Calculated properties

crystal & symmetry & system & functional & remark & result \\
\hline
Mo(110) surface with a 1/2 ML (2×1) oxygen overlayer in threefold sites & - & surface Mo atom (bonded to O and 10 Mo, and to O of the adsorbate; 1.1 Å below the adsorbate-free surface's top heavy atom) beside intact adsorbed tBuCOOH, surface concentration Γ = 0.89 nm⁻² & r2SCAN+rVV10 & - & Mo-O bond distance 2.11 Å; minimum bond distance r$_{min}$(Mo–Mo) 2.60 Å; longest Mo–Mo bond length 3.20 Å; Mo–O(ads) bond length 2.22 Å \\
isolated neutral P–S diatomic system & - & lowest state found, E(AB) − E(A) − E(B) & scalar-relativistic PBE0 & not checked against measurements & E$_{int}$ at R = 0.125 Å 11994.1 eV; E$_{int}$ at R = 0.15 Å 8763.5 eV; E$_{int}$ at R = 0.2 Å 5070.9 eV; E$_{int}$ at R = 0.25 Å 3186.9 eV; E$_{int}$ at R = 0.3 Å 2155.1 eV; E$_{int}$ at R = 0.35 Å 1557.5 eV \\
β-Si$_{3}$N$_{4}$ & P6$_{3}$/m, no. 176 & Sb dopant on a N site ($\mathrm{Sb_{N}}$), charge -1, spin 1/2, on the N site with 3 Si at a mean 1.74 Å, about Cs symmetry, nucleus: N with 3 Si at 1.71 to 1.73 Å, 4.51 Å from the atom with the most spin, mean of 2 alike & r2SCAN on HSE06 geometries & this charge is never the stable one; in a test radical the isotropic part was over 25% off the all-electron value & ¹⁴N isotropic hyperfine coupling constant 5.41 MHz; b(¹⁴N) in A∥ = a + 2b 0.33 MHz \\
polar orthorhombic (Pca21) ZrO2 with Gd on 6.25% of the cation sites, Ti on 3.12% of the cation sites and compensating vacancies on 1.56% of the O sites & - & stress-free, one quasi-random Zr29Gd2TiO63 cell, uniform polarization reversal with oxygen crossing the cation planes, through Pbcm & r2SCAN & the same calculation in r2SCAN+rVV10 missed its lab check; real films switch at far lower fields & intrinsic E$_{c}$ from the steepest slope of the path (forward) 13.9 MV/cm; backward intrinsic coercive field (maximum-slope estimate from the switching path) 15.0 MV/cm \\
wurtzite Al$_{0.75}$Sc$_{0.25}$N doped with 8.33% La on the cation sites & - & (0001) film, in-plane biaxial strain 0%, a single quasi-random Al$_{32}$Sc$_{12}$La$_{4}$N$_{48}$ configuration & LDA & not checked against measurements & ε$_{⊥}$^S (static, E ⊥ c) 11.30; static k value along c at fixed strain 15.56 \\
amorphous In-Ga oxide (In:Ga = 1:2) & - & In atom (bonded to 5 O and 1 H; to 5 O without the defect; 1.88 Å from the defect) at interstitial H (charge -1; as H on metal; nearest metals In at 1.9 Å, In at 1.9 Å, Ga at 2.7 Å, Ga at 2.8 Å and Ga at 3.3 Å) & LAK on r2SCAN geometries & such values missed their lab check, which had only other elements; a learned potential made the glass; usually not the lowest form at this charge & ¹¹⁵In nuclear quadrupole coupling constant (C_Q) 225 MHz \\
molecular O$_{2}$ trapped interstitially in an amorphous In/Ga/Zn oxide, In:Ga:Zn = 5:1:3 & - & E$_{F}$ = E$_{CBM}$, with respect to O$_{2}$(g), site bordering a void, geometry at charge 0: spin-triplet O$_{2}$, both O atoms without metal bonds & HSE06 (relaxed in HSE06) & a learned potential made the glass; not checked against measurements, and a related check on crystals missed; without dispersion; one site in one model & formation energy in charge state 0 0.82 eV; formation energy in charge state -1 0.38 eV \\
wurtzite AlN doped with 33.3% Sb on the cation sites & - & fully relaxed, single Al$_{32}$Sb$_{16}$N$_{48}$ SQS, single domain & PBEsol & not checked against measurements; the gap is narrow, which makes responses unsure & elastic stiffness coefficient c11 (Voigt notation) 226 GPa; elastic stiffness coefficient c12 (Voigt notation) 94 GPa; elastic stiffness coefficient c13 (Voigt notation) 80 GPa; elastic stiffness coefficient c33 (Voigt notation) 247 GPa; elastic stiffness coefficient c44 (Voigt notation) 66 GPa \\
the reaction Ru(cyclo[C(CH(CH3)2)CHCHC(CH2)CHCH])* → Ru* + cyclo[C(CH(CH3)2)CHCHC(CH2)CHCH]* on Ru(0001) & - & - & harmonic transition-state theory on rev-vdW-DF2 & this method missed its lab check on barriers & base-10 logarithm of the forward reaction rate constant in s⁻¹ at 200 °C 9.4; base-10 logarithm of the forward reaction rate constant in s⁻¹ at 300 °C 10.0; base-10 logarithm of the forward reaction rate constant in s⁻¹ at 400 °C 10.4; log10 of the reverse rate constant in s⁻¹ at 300 °C, per site at unit coverages 7.1 \\
monoclinic HfO$_{2}$ & P2$_{1}$/c, no. 14 & Sr dopant on a Hf site ($\mathrm{Sr_{Hf}}$), net spin moment: 2 μB for charge +2, 1 μB for charge +1, metastable defect configuration for charge +2 & DD-r2SCAN & such values missed their lab check & classical (Franck-Condon) emission energy for radiative electron capture at charge +2 4.40 eV \\
the reaction AlH(Me-amd)* → Al(Me-amd)* + H* on Al/Co-terminated CoAl(110) & - & Me-amd: N,N'-dimethylacetamidinate & RPBE//rev-vdW-DF2 & - & reaction barrier measured from the adsorbed reactant 0.06 eV \\
amorphous InGaZnO4 of low density (4.75 g/cm³) & - & O atom (bonded to 2 In and 1 Ga; 2.90 Å from the defect) at an O vacancy holding one H (charge -1; as H on metal; the missing O was bonded to 2 In and 1 Ga; nearest metals Ga at 1.8 Å, In at 2.2 Å, Zn at 2.7 Å, Ga at 3.0 Å and In at 3.2 Å) & LAK on r2SCAN geometries & such values missed their lab check; a learned potential made the glass; it may ionize in a larger cell; metals trap two of the electrons, and in HSE06 such forms are almost never as stable as charge +1; the sign means little, as η is near 1 & C_Q (e²qQ/h) of ¹⁷O 4.31 MHz \\
methylated amorphous SiO$_{2}$ with 2.8 Si-CH$_{3}$/nm² and 1.4 OH/nm² (model of SiOCH) & - & reaction Ru(tmm)(CO)3 → Ru(tmm)(CO)2* + CO (Ru(tmm)(CO)3 = tricarbonyl(trimethylenemethane)ruthenium) at a full inhibitor layer of (dimethylamino)trimethylsilane (bound by SiMe3(NMe2) + H* → SiC3H9* + C2H7N; 0.7 per nm²), 1.45 nm² of surface per supercell & r2SCAN+rVV10 & not checked against measurements; one patch of a glass that a learned potential made; the slab may have a lower form & transition-state level, with the zero of energy at the separated reactants 1.34 eV; activation energy from the adsorbed state 1.89 eV; inhibitor-induced shift in transition-state energy (inhibited minus uninhibited surface, each at its best site) 0.14 eV; energy of the adsorbed products relative to the separated reactants 1.15 eV; ΔE$_{r}$ for non-interacting reactants going to non-interacting products 1.37 eV \\
Si$_{3}$Ge (space group P-4m2) in which Sb replaces 0.694% of the Si atoms (2.5×10²⁰ cm⁻³) & - & ordered alloy, periodic array of neutral dopants, site beside 2 Si and 2 Ge, at the undoped r2SCAN lattice, site symmetry mm2, no spin-orbit coupling & LAK on r2SCAN geometries & the same calculation in HSE06 missed its lab check; another form is close in energy, and other methods may prefer it & calculated band gap change of the undoped host at the same electron concentration in a jellium background 0.002 eV \\
bare TiN(100) versus amorphous SiO$_{2}$ with 4.1 OH per nm² & - & initial uptake of ZrCl4 after the inhibitor (dimethylamino)trimethylsilane (100 Pa; a layer with a one-molecule gap in each cell wherever it stays), at 10 Pa precursor & transition-state theory on optB88-vdW//r2SCAN+rVV10 (no better than guessing on published processes) & r2SCAN+rVV10 missed its lab check on sticking probabilities; first steps on ideal surfaces, not a film's selectivity; one patch of a glass that a learned potential made; the slab has a lower form; this approach missed its lab check on selectivity; uptake on SiO2 may be too high; uptake on TiN(100) may be too high & log10 of the uptake rate ratio, TiN(100) versus SiO$_{2}$, 150 °C 0.2; log10 of the uptake rate ratio, TiN(100) versus SiO$_{2}$, 250 °C 0.7 \\
WSi$_{2}$ & I4/mmm, no. 139 & self-supporting film (orientation (110), thickness 1.14 nm), 5 ML thick & PBEsol on rescaled r2SCAN geometries & not checked against measurements & E − E$_{bulk}$ per atom at 0 K 0.377 eV/atom; (E − E$_{bulk}$)/A at 0 K (A the nominal surface area) 2.56 J m-2 \\
an adlayer of dmap on Ni-terminated δ-Ni2Si(100) (axes b < a < c) & - & 1.57 nm² cell, dmap: 1-dimethylamino-2-propoxide & rev-vdW-DF2 & a forced packing, past saturation & eΦ at an adsorbate coverage of 3.8 per nm² 3.25 eV; average Bader charge per adsorbate at a coverage of 3.8 nm⁻² -0.69 e \\
trisilylamine adsorbed on bare rutile SnO2(110) & - & coverage 0.78 per nm², reacted: split into Si3NH8 (on O) and H (on O), 1 Si-H bond opened & RPBE-D3//r2SCAN+rVV10 & not checked against measurements; electrons probably enter the slab's conduction band, so it's sensitive to the cell and method; depends on the slab's thickness; other products may be lower & ΔE$_{ads}$, reactive, from the gas phase (exothermic < 0) -3.55 eV \\
4H-SiC & - & N–O defect pair ($\mathrm{N_{i}}$–$\mathrm{O_{i}}$), 4H polytype, charge +2, spin 1/2, about Cs symmetry, nucleus: C with 1 N at 1.39 Å and 3 Si at 1.85 to 1.97 Å, 1.39 Å from the atom with the most spin & HSE06 & - & principal ¹³C hyperfine coupling constant of smallest magnitude 12.3 MHz; principal ¹³C hyperfine coupling constant of intermediate magnitude -21.6 MHz; ¹³C hyperfine tensor eigenvalue with the largest absolute value -24.0 MHz; core-polarization contribution to the ¹³C isotropic hyperfine coupling constant -11.5 MHz \\
an isolated pair of neutral Sn and Bi atoms & - & lowest electronic state found, relative to the separate atoms & scalar-relativistic r2SCAN & not checked against measurements & E$_{int}$ at R = 0.4 Å 8970.2 eV; E$_{int}$ at R = 0.45 Å 6306.2 eV; E$_{int}$ at R = 0.5 Å 4591.8 eV; E$_{int}$ at R = 0.6 Å 2595.7 eV; E$_{int}$ at R = 0.7 Å 1513.2 eV; E$_{int}$ at R = 0.8 Å 917.2 eV \\
gallium on the hafnium site near the interface of a-HfO$_{2}$ on a-InGaZn$_{4}$O$_{7}$ & - & 7-coordinated site (all O) in amorphous HfO$_{2}$, 6.1 Å away from interface 1 & HISS & one site in one model; includes a wider rearrangement of the stack; the same calculation in HSE06 missed its lab check & ε(+1/-1) − E$_{VBM}$, a-InGaZn$_{4}$O$_{7}$ 2.21 eV \\
TiO$_{2}$ glass & - & reaction Ti-O + HF → Ti-F + H-O of one molecule with one Ti-O bond, for one 1.78 Å Ti–O bond chosen for its low-energy transition state, attacked Ti coordinated by 5 O, leaving O by 2 Ti, Ti–O–Ti angle 131° & r2SCAN on r2SCAN+rVV10 geometries & barely checked against measurements; a learned potential made the glass; other bonds change too; probably about 0.2 eV too low, to judge by coupled cluster on molecules; the search is unsure in glasses with a metal; the attacked bond doesn't fully break; the energy may include a settling of the glass & reaction barrier measured from the free molecule and the empty glass 0.00 eV \\
the reaction Mo(NH2)Br4* → MoBr4* + NH2* on Mo/N-terminated β-Mo2N(001) & - & - & harmonic transition-state theory on optB88-vdW//rev-vdW-DF2 & the same calculation in rev-vdW-DF2 missed its lab check on barriers & base-10 logarithm of the forward reaction rate constant in s⁻¹ at 200 °C 4.6; base-10 logarithm of the forward reaction rate constant in s⁻¹ at 300 °C 6.0; base-10 logarithm of the forward reaction rate constant in s⁻¹ at 400 °C 7.1; log10 of the reverse rate constant in s⁻¹ at 300 °C, per site at unit coverages 1.2 \\
a-In–Ga–Zn–O with cation ratio In:Ga:Zn = 1:1:2 & - & O atom (bonded to 1 In and 2 Zn; 2.87 Å from the defect) at an O vacancy (charge 0; the missing O was bonded to 2 In and 2 Zn; nearest metals Zn at 1.7 Å, In at 1.8 Å, In at 2.5 Å, Zn at 2.6 Å and Zn at 3.5 Å) & r2SCAN & not checked against measurements; a learned potential made the glass; with the core hole its sign may differ & initial-state O 1s core-level shift (CLS) from the mean O binding energy in the defect-free film -0.21 eV; initial-state contribution to the O 1s binding energy shift, referenced to the same atom with no defect present 0.00 eV \\
the gas-phase ion-pair formation e⁻ + CClI2 → CI2⁺ + Cl⁻ + e⁻ & - & - & CCSD(T)//ωB97X-D3(BJ) & not checked against measurements & 0 K thermochemical limit for the reaction 7.61 eV \\
short-circuited Ti(0001)/HfO$_{2}$(001)/Ti(0001) capacitor with a polar Pca2_1 film & - & 8 cation planes thick, hcp Ti strained to fit the film, abrupt single-domain model, polarization counted from cubic fluorite, planes counted from the interface that the polarization points away from & r2SCAN+rVV10 & not checked against measurements & Bader charge averaged over the cations in cation plane 7 2.62 e; Bader charge averaged over the cations in cation plane 8 1.71 e \\
hydroxylated monoclinic ZrO$_{2}$(-111) facet bearing 4.5 bridging OH groups per square nanometer & - & reaction C4H10O3P* + H2 → BuPO3H2 + H* at a full inhibitor layer of butylphosphonic acid (bound by BuPO3H2 + OH* → PC4H10O3* + H2O; 4.5 per nm²), 1.33 nm² of surface per supercell & r2SCAN+rVV10 & other bonds change too; the reference surface relaxed to a lower form & d_H-Zr (new bond, product state) 2.07 Å \\
reaction of the Ta$_{2}$O$_{5}$ model cluster TaO(OH)$_{2}$-OTaO(OH)$_{2}$ with two molecules of HF in water that breaks the Ta–O bond & - & explicit solvation by 3 extra waters, 1 molar etchant in preassociated form, bond from metal to entering group formed first & ωB97M-V/SMD//B3LYP-D4 & this method missed its lab check; includes the metal's uptake of water; the metal may hold too few waters; forms with a further bridge, which can be much lower, were left out & ΔG$_{RC}$ relative to isolated reactants (T = 25 °C) -84.7 kJ/mol; free energy of TS1 (Ta–F formation with H transfer) relative to the isolated reactants at 25 °C -67.9 kJ/mol; relative free energy ΔG of IM1 at 25 °C (bond still intact, new ligand other than water at the metal centre, separated reactants taken as zero) -137.0 kJ/mol; ΔG of TS2 vs. separated reactants (Ta–F formation, 25 °C) -89.6 kJ/mol; G$_{rel}$ of intermediate 2 after coordination of a new non-water ligand to the metal and before bond cleavage (25 °C, reference: separated reactants) -103.5 kJ/mol; Gibbs free energy of the third intermediate (bond intact, new non-water ligand on the metal) relative to the separated reactants at 25 °C -176.0 kJ/mol \\
S at the Cu(111)/Al-terminated wurtzite AlN(0001) coincidence interface & - & most compressed Cu site substituted (one solute per 0.72 nm²), 13:9 commensurate cells, misorientation 13.9°, AlN strains -2.2% and -2.2% & r2SCAN & not checked against measurements; an idealized interface, with no sites tried inside the AlN & E$_{seg}$ relative to a substitutional site in bulk Cu (negative if bound) -0.10 eV \\
gas-phase reaction Ti(NH2)(NMe2)3 → Ti(NH2)(NMe2)2 + NMe2 & - & - & a collision-limit estimate on CCSD(T)//PBE0-D3(BJ) & not checked against measurements & upper bound on log10(k∞/s⁻¹) at 200 °C -18.1; upper bound on log10(k∞/s⁻¹) at 300 °C -11.5; upper bound on log10(k∞/s⁻¹) at 400 °C -6.8 \\
clean Ru(0001) vs. SiOCH modelled as methylated a-SiO$_{2}$ with 2.8 Si-CH$_{3}$/nm² and 1.4 OH/nm² & - & initial uptake of tricarbonyl(trimethylenemethane)ruthenium after the inhibitor thiophene (100 Pa; a full layer wherever it stays), at 10 Pa precursor & transition-state theory on r2SCAN+rVV10 (no better than guessing on published processes) & this method missed its lab check on sticking probabilities; first steps on ideal surfaces, not a film's selectivity; one patch of a glass that a learned potential made; the limits are for a further step that takes 1 s or no time; the slab may have a lower form; this approach missed its lab check on selectivity; uptake on Ru(0001) may be too high; uptake on SiOCH may be too low & lower bound on the uptake rate on Ru(0001) relative to that on SiOCH at 250 °C, as log10 6.9; lower bound on the uptake rate on Ru(0001) relative to that on SiOCH at 350 °C, as log10 4.1; upper bound of log_10(r_Ru(0001)/r_SiOCH), r = uptake rate, at 250 °C 8.3; upper bound of log_10(r_Ru(0001)/r_SiOCH), r = uptake rate, at 350 °C 9.1 \\
gaseous TaHF2 & - & name: difluorohydridotantalum & binary-encounter-Bethe (BEB) theory on Hartree-Fock orbitals with an ωB97M-V threshold & not checked against measurements; Hartree-Fock's electronic state may differ from DFT's; a ground state's spin is unsure & total ionization cross section at an incident electron energy of 10 eV 0.177 Å²; total ionization cross section at an incident electron energy of 12 eV 0.500 Å²; total ionization cross section at an incident electron energy of 15 eV 1.18 Å²; total ionization cross section at an incident electron energy of 20 eV 2.34 Å²; total ionization cross section at an incident electron energy of 30 eV 4.34 Å²; total ionization cross section at an incident electron energy of 50 eV 6.01 Å² \\